Within PET-OMat-S (machine-learned potential), Ba<sub>2</sub>PdLi<sub>3</sub>Ga<sub>4</sub> (P-4m2) is found to have an E<sub>f</sub> of -0.3 eV per atom. LuBiSi<sub>2</sub>O<sub>7</sub> (C2) was studied in rVV10 (remark: doubtful: it includes the strain energy of another functional's geometry), where its E<sub>f</sub> equals -2.8 eV per atom. ZrNbSi<sub>2</sub>As<sub>2</sub> (P4mm) was studied in HSE06 hybrid DFT (remark: doubtful: it includes the strain energy of another functional's geometry), where its E<sub>f</sub> equals -0.8 eV per atom. Within r2SCAN meta-GGA, SrCo<sub>2</sub>GeP (Cm) (remark: doubtful: it includes the strain energy of another functional's geometry) is found to have an E<sub>f</sub> of -0.6 eV per atom. Ru<sub>2</sub>Co<sub>2</sub>Ni<sub>3</sub> (Cmmm) was studied in BEEF-vdW (remark: doubtful: it includes the strain energy of another functional's geometry), where its E<sub>f</sub> equals 0.2 eV per atom. Mo<sub>2</sub>NbSe<sub>2</sub>Te<sub>4</sub> (P3m1) was studied in rev-vdW-DF2, where its E<sub>f</sub> equals -0.5 eV per atom. MoAgCl<sub>6</sub> (R-3) was studied in DFT (PBEsol), where its E<sub>f</sub> equals -0.8 eV per atom. La<sub>4</sub>RuZn<sub>3</sub> (Pmm2) was studied in DFT (PBEsol), where its E<sub>f</sub> equals -0.2 eV per atom. Within r2SCAN meta-GGA, CrPt<sub>6</sub>In (P4/mmm) is found to have an E<sub>f</sub> of -0.4 eV per atom. Within SCAN, MnNiGa<sub>4</sub> (P4/mmm) (remark: doubtful: it includes the strain energy of another functional's geometry) is found to have an E<sub>f</sub> of -0.2 eV per atom. Within r²SCAN+D3(BJ), InGa<sub>2</sub>Sb<sub>3</sub>As<sub>6</sub> (P3m1) is found to have an E<sub>f</sub> of 0.0 eV per atom. Ti6C5N (C2/m) was studied in mBEEF (remark: doubtful: it includes the strain energy of another functional's geometry), where its E<sub>f</sub> equals -1.1 eV per atom. WVSi<sub>4</sub>C<sub>6</sub> (P3m1) was studied in HSE06 hybrid DFT (remark: doubtful: it includes the strain energy of another functional's geometry), where its E<sub>f</sub> equals 0.0 eV per atom. Cu2STe (R3m) was studied in SG4 (remark: doubtful: it includes the strain energy of another functional's geometry), where its E<sub>f</sub> equals 0.0 eV per atom. Within BEEF-vdW, WMoS4 (P-6m2) (P-6m2 order with 50% unlike pairs) (remark: doubtful: it includes the strain energy of another functional's geometry) is found to have an E<sub>f</sub> of -0.9 eV per atom. Hg2Mg2S3Te (Cm) was studied in r2SCAN meta-GGA, where its E<sub>f</sub> equals -0.8 eV per atom. Within DFT-LDA, ZrIr<sub>8</sub> (I4/mmm) (remark: doubtful: it includes the strain energy of another functional's geometry) is found to have an E<sub>f</sub> of -0.2 eV per atom. Within HSE06 hybrid DFT, Hf<sub>2</sub>ZrCrN<sub>4</sub> (Pmmm) is found to have an E<sub>f</sub> of -1.5 eV per atom. Within r2SCAN meta-GGA, ordered PbSe<sub>0.8</sub>Te<sub>0.2</sub> (P3m1) (remark: doubtful: it includes the strain energy of another functional's geometry) is found to have an E<sub>f</sub> of -0.5 eV per atom. Within DFT-LDA, C<sub>12</sub>H<sub>14</sub>Cl<sub>2</sub>N<sub>2</sub>O<sub>8</sub> (P-1) (remark: doubtful: it includes the strain energy of another functional's geometry) is found to have an E<sub>f</sub> of -0.2 eV per atom. Within DFT (PBEsol), IrNi<sub>6</sub>Ag (P4/mmm) is found to have an E<sub>f</sub> of 0.1 eV per atom. Tm<sub>3</sub>PbC (Pm-3m) was studied in PET-OMat-S (machine-learned potential), where its E<sub>f</sub> equals -0.6 eV per atom. Ag2CdSiS2Se2 (C2) was studied in PBEsol+D3(BJ) (remark: doubtful: it includes the strain energy of another functional's geometry), where its E<sub>f</sub> equals -0.3 eV per atom. Mo3Pt12Al (P4/mmm) was studied in PET-OMat-S (machine-learned potential), where its E<sub>f</sub> equals -0.3 eV per atom. PdNiInSn (P4mm) was studied in DFT-LDA (remark: doubtful: it includes the strain energy of another functional's geometry), where its E<sub>f</sub> equals -0.2 eV per atom. Within MACE-MPA-0 (machine-learned potential), Na5AuAs2 (R-3m) is found to have an E<sub>f</sub> of -0.5 eV per atom. Within DFT (PBEsol), Mn<sub>4</sub>Pt<sub>2</sub>CuAu (C222) is found to have an E<sub>f</sub> of -0.2 eV per atom. Within r2SCAN meta-GGA, Co<sub>4</sub>RuNi (P-6m2) is found to have an E<sub>f</sub> of 0.1 eV per atom. Within PET-OMat-S+D3(BJ) (machine-learned potential), LaCdGeI (R-3m) is found to have an E<sub>f</sub> of -1.0 eV per atom. CePtGa<sub>2</sub> (Cmcm) was studied in r2SCAN meta-GGA (remark: doubtful: it includes the strain energy of another functional's geometry), where its E<sub>f</sub> equals -0.9 eV per atom. V<sub>8</sub>Re (I4/mmm) was studied in PET-OMat-S (machine-learned potential), where its E<sub>f</sub> equals -0.1 eV per atom. Within r2SCAN meta-GGA, AgSbF4 (Pmn21) (remark: doubtful: it includes the strain energy of another functional's geometry) is found to have an E<sub>f</sub> of -2.0 eV per atom.